DFT results

r2SCAN gives LuAsSe (Pnma) an As NQCC (absolute value) of 237 MHz, a highest As NQR frequency of 119 MHz, a V_zz(Se) of -3.90 ×10²¹ V/m² and a selenium electric field gradient (EFG) asymmetry parameter of 0.25.

r²SCAN+rVV10 gives PbHfCl6 (P-31c) an electron occupation of the 6s subshell per lead atom of 2.0, a DOS-weighted average of E − E_VBM over occupied Pb 6s states of -5.59 eV, an electron occupation of the 6p subshell per lead atom of 1.2, an electron occupation of the 5d subshell per hafnium atom of 2.4, an electron occupation of the 3p subshell per chlorine atom of 5.4 and a DOS-weighted average of E − E_VBM over occupied Cl 3p states of -1.78 eV.

r2SCAN gives Sr2Ag4Ga3Al (P-4m2) a resistivity–mean free path product along the worst axis of 32.8 ×10⁻¹⁶ Ω m².

r2SCAN predicts that FeAu (P4/mmm) has a Fe 3d PDOS at E_F (states/eV/Fe atom) of 0.61 and an Au 5d PDOS at E_F (states/eV/Au atom) of 0.14.